Calculations on the reaction Ru(acac)* → Ru* + acac* on Ru(10-15) (acac: acetylacetonate) with r2SCAN+rVV10//rev-vdW-DF2 (remark: the same calculation in rev-vdW-DF2 missed its lab check) yield an energy barrier for the surface reaction from the adsorbed initial state of 0.61 eV.
Calculations on polar orthorhombic (Pca21) ZrO2 with Pb on 3.12% of the cation sites and compensating vacancies on 1.56% of the O sites (stress-free, one quasi-random Zr31PbO63 cell, uniform polarization reversal through the tetragonal structure) with PBEsol (remark: not checked against measurements) yield an energy barrier for polarization reversal of 43.8 meV per formula unit, an energy of the switched state referenced to the as-built state, dopants staying on the same sites of 35.0 meV per formula unit and a spontaneous polarisation along c, taken as half the switched charge of 48.5 μC/cm2.
With HSE06 on r2SCAN+rVV10 geometries, we obtain for Ca/Si co-substituted AlN in the layered hexagonal phase, kept flat, with cation-site fractions of 16.7% and 16.7%, respectively (stress-free, one quasi-random Al32Ca8Si8N48 cell) (remark: not checked against measurements) a valence band edge relative to the wurtzite VBM, with levels aligned at the anions of 0.40 eV and a ΔE$_c$ relative to wurtzite (anion-aligned) of 0.14 eV.
With ωB97M-V//PBE0-D3(BJ), we obtain for the gas-phase reaction Mo(Me-amd)3 + H2 → MoH(Me-amd)2 + HMe-amd (Me-amd: N,N'-dimethylacetamidinato) (remark: not checked against measurements; oxidative addition wasn't searched) a ΔH‡ (298 K), one step, relative to separated reactants of 152.4 kJ mol⁻¹, a ΔG‡ (298 K, 1 bar), one step, relative to separated reactants of 194 kJ mol⁻¹, a ΔG‡ (500 K, 1 bar), one step, relative to separated reactants of 221 kJ mol⁻¹ and a ΔG‡ (700 K, 1 bar), one step, relative to separated reactants of 249 kJ mol⁻¹.
Calculations on the reaction Al(CH2CHCH2)(CH3)* → Al(CH2CHCH2)* + CH3* on Al/Co-terminated CoAl(110) with harmonic transition-state theory on rev-vdW-DF2 (remark: this method missed its lab check on barriers) yield a log10(k$_f$/s⁻¹) at 200 °C of 3.2, a log10(k$_f$/s⁻¹) at 300 °C of 4.6, a log10(k$_f$/s⁻¹) at 400 °C of 5.6 and a base-10 logarithm of the per-site reverse rate constant in s⁻¹ at 300 °C and unit coverages of 6.3.
Calculations on the etch step (*Cl)2(*O)3AlCl → the surface without it + AlCl3(g) (AlCl3 leaving; once the site has reacted with 3 HCl) on bare α-Al2O3(0001) (1.37 nm² cell) with HSE06-D3(BJ)//r2SCAN+rVV10 (remark: not checked against measurements; the products lie above the transition state; the saddle covers only part of the step) yield a forward activation energy of 2.48 eV and an overall energy barrier, desorption included (largest energy rise from any state to any later state) of 6.13 eV.
With transition-state theory with Eckart tunneling on PW6B95-D3(BJ)//ωB97X-D3(BJ), we obtain for TaF$_5$ + SiH$_3$N(CH$_3$)$_2$ → Ta(N(CH$_3$)$_2$)F$_4$ + SiH$_3$F (ligand exchange, gas phase) (remark: not checked against measurements; overstated, as the saddle lies below the reactants) a base-10 logarithm of the limiting high-pressure rate constant k$_∞$ in cm³ molecule⁻¹ s⁻¹ at 100 °C of -12.3, a base-10 logarithm of the limiting high-pressure rate constant k$_∞$ in cm³ molecule⁻¹ s⁻¹ at 200 °C of -13.0, a base-10 logarithm of the limiting high-pressure rate constant k$_∞$ in cm³ molecule⁻¹ s⁻¹ at 300 °C of -13.4 and a base-10 logarithm of the limiting high-pressure rate constant k$_∞$ in cm³ molecule⁻¹ s⁻¹ at 400 °C of -13.7.
Calculations on a Ga atom (bonded to 4 O; 3.54 Å from the defect) at an O vacancy (charge +2; the missing O was bonded to 3 Ga; nearest metals Ga at 2.3 Å, Ga at 2.3 Å, Ga at 2.6 Å, Ga at 2.8 Å and Ga at 3.5 Å) in amorphous ternary oxide containing gallium and zinc in a mole ratio of 5 to 1 with r2SCAN (remark: such values missed their lab check; a learned potential made the glass) yield a ⁷¹Ga quadrupolar coupling constant C_Q of -16.0 MHz and an electric-field-gradient (EFG) asymmetry η of 0.43.
Calculations on MoCl$_5$ on θ = 0.5 ML O (threefold hollows, 2×1) on Mo(110) (coverage 0.89 per nm², intact) with r2SCAN+rVV10 (remark: partly dissociated, with a bond stretched by over 18%; at best metastable, as a reacted form is lower in r2SCAN+rVV10) yield a net Bader charge of the adsorbate of -0.65 e, an adsorbate-induced work-function shift, Δφ of 0.36 eV and an absolute net spin population of the adsorbate from Hirshfeld analysis of 1.99 μB.
With transition-state theory on r2SCAN+rVV10, we obtain for the reaction NH3(g) → NH2* + H* (dissociative adsorption; NH2 goes to the Ga atom and H to the N atom) at two bonded surface atoms (bare Ga and bare N) on adsorbate-free GaN(10$\bar{1}$0) at an in-plane lattice strain of −3.0% (1.24 nm² cell) (remark: this method missed its lab check on barriers) a log10[k(700 °C)/s⁻¹], starting from the adsorbed state of 9.0, a log10[k(900 °C)/s⁻¹], starting from the adsorbed state of 9.8 and a log10[k(1100 °C)/s⁻¹], starting from the adsorbed state of 10.3.
With LDA, we obtain for Pca2₁ Hf$_{0.5}$Zr$_{0.5}$O$_2$ with 12.5% Sc on cation sites, compensated by vacancies on 3.12% of O sites ((111) film at -2% biaxial strain, one quasi-random Hf14Zr14Sc4O62 cell, single domain, axis 1 the long one and 3 along the polarization as counted from fluorite) (remark: not checked against measurements; the polar phase is strongly distorted) a C44 of 45 GPa, a C55 of 65 GPa and a C66 of 76 GPa.
Calculations on the reaction Si2H6(g) + H* → SiH3* + SiH4(g) (exchange with a surface group; the molecule's Si atom gives one of its own H atoms to the leaving group, and takes the surface's) at a surface Si atom on H-covered Si(001)-2×1, with one Ge atom just under the site (2.36 nm² cell) with transition-state theory on HSE06-D3(BJ)//r2SCAN+rVV10 (remark: not checked against measurements) yield a log10[k(800 °C)/s⁻¹], starting from the adsorbed state of 4.0 and a log10[k(1000 °C)/s⁻¹], starting from the adsorbed state of 5.4.
With HSE06, we obtain for the N interstitial ($\mathrm{N_{i}}$) in indium gallium zinc oxide (No. 10) (Ga and Zn ordered in rows, charge +1, spin 1, about Cs symmetry, nucleus: N with 1 O at 1.24 Å and 2 In at 2.26 Å, part of the defect and with the most spin) (remark: this charge is never the stable one) a p-projected spin magnetization within the atom's PAW sphere of 0.812 electrons.
With r2SCAN, we obtain for an O atom (neighbours Ga at 1.89 Å (which has 4 O), Ga at 1.93 Å (5 O), Zn at 2.15 Å (4 O), Zn at 2.22 Å (4 O); 2.39 Å from the defect) at interstitial H (charge -1; as H on metal; nearest metals Ga at 1.6 Å, Zn at 2.1 Å, Ga at 2.7 Å, Ga at 3.1 Å and Ga at 3.2 Å) in amorphous indium gallium zinc oxide with an atomic ratio of In:Ga:Zn = 1:2:1 (remark: such values missed their lab check; a learned potential made the glass; usually not the lowest form at this charge; includes a lasting rearrangement of the glass) a ¹⁷O C_Q of 2.66 MHz and an electric-field-gradient (EFG) asymmetry η of 0.81.
Calculations on the gas-phase dissociative ionization e⁻ + ZnCl(NiPr2) → ZnCl⁺ + NiPr2 + 2 e⁻ with r2SCAN-D4//ωB97X-D3(BJ) (remark: not checked against measurements) yield a thermochemical onset at 0 K of 11.97 eV.
Calculations on the Ca–Zn pair (neutral atoms, isolated) (lowest electronic state found) with scalar-relativistic r2SCAN yield an energy of the second-lowest electron configuration found relative to the lowest at r = 1.6 Å of 0.47 eV, an energy of the second-lowest electron configuration found relative to the lowest at r = 1.8 Å of 0.10 eV, an energy of the second-lowest electron configuration found relative to the lowest at r = 2 Å of 0.26 eV, an energy of the second-lowest electron configuration found relative to the lowest at r = 2.2 Å of 0.57 eV, an energy of the second-lowest electron configuration found relative to the lowest at r = 2.4 Å of 0.23 eV and an energy of the second-lowest electron configuration found relative to the lowest at r = 2.6 Å of 0.06 eV.